DFT results

Formula & Symmetry & System & Theory & Average DOS within approximately ±0.2 eV of the Fermi level [states/eV per atom] & Mean Fermi speed [10⁵ m/s] & Drude ħω_p (rms average over x, y and z) [eV] & ab-plane unscreened plasma frequency [eV] & Intraband plasma frequency ω$_p$ (E ∥ c) [eV] & Orientation-averaged ρλ product [10⁻¹⁶ Ω m²] \\
\hline
TaVC2 & P-6m2 & on the lattice of TaNbC2 & GGA-PBEsol & 0.633 & 4.037 & 4.976 & 4.279 & 6.138 & 9.067 \\